| formula | space group | system | theory | remark | result |
|---|---|---|---|---|---|
| TaMo3 | Fm-3m, cubic | - | DFT-r2SCAN | - | cell parameter a 6.364 Å; density ρ 12.08 g/cm3; average nearest-neighbour interatomic distance 2.756 Å; shortest nearest-neighbor distance 2.756 Å |
| TiCoNi6 | P4/mmm | - | DFT-r2SCAN | - | cell parameter a 5.006 Å; unit-cell edge length c 3.529 Å |
| PbTi2SnO6 | Amm2, orthorhombic | - | DFT-PBEsol | - | cell parameter a 3.811 Å; cell parameter along the b axis 7.603 Å; unit-cell edge length c 9.024 Å |
| alpha-Ti2O3 | - | substitutional indium on the titanium site, 1 out of 16 | DFT-r2SCAN | - | cell parameter a 5.120 Å; unit-cell edge length c 13.84 Å; mean dopant–neighbour distance over the 6 closest atoms 2.146 Å; volumetric strain based on volume per atom 1.506 % |
| Y2Sc3InN6 | Pmm2 | - | DFT-r2SCAN | - | cell parameter a 3.308 Å; cell parameter along the b axis 4.679 Å; unit-cell edge length c 9.911 Å |
| Pb3O4 | Pbam, orthorhombic | substitutional beryllium on the lead site (site 2 of 2), 1 out of 12 | DFT-r2SCAN | doubtful | cell parameter a 6.863 Å |
| In7GaTe4Se4 | Pm, monoclinic | - | r²SCAN+D3(BJ) | - | cell parameter a 7.173 Å; cell parameter along the b axis 4.141 Å; unit-cell edge length c 17.32 Å |
| CaIn2PbBr6 | R3 | - | DFT-r2SCAN | - | cell parameter a 8.030 Å; unit-cell edge length c 19.85 Å |